{"compound": "ferroelectric lithium niobate", "method": "LDA", "lattice constant a [Å]": 5.072, "lattice constant c [Å]": 13.69, "density [g/cm³]": 4.830, "mean distance to the nearest neighbour [Å]": 1.908, "shortest distance from Li to its first shell of neighbours [Å]": 2.006, "longest distance from Li to its first shell of neighbours [Å]": 2.216, "experiment": "a = 5.148, c = 13.863 Å (297 K), density = 4.647 g/cm³ (single crystal, congruent composition)"}